DFT results

cubic ordered Ta0.75Nb0.25C in Pm-3m | PET-MAD-S 1.6 (machine-learned potential) | enthalpy of formation: -0.72 eV/atom
ScTaO4 in P21 | LAK (remark: doubtful: it includes the strain energy of another functional's geometry) | enthalpy of formation: -3.52 eV/atom
rhombohedral Ni3Pb2S2 (nickel lead sulfide) in R-3m | PBE | enthalpy of formation: -0.33 eV/atom
orthorhombic Ba2ZnBiSb (barium zinc bismuth antimonide) in Ima2 | PBE | enthalpy of formation: -0.81 eV/atom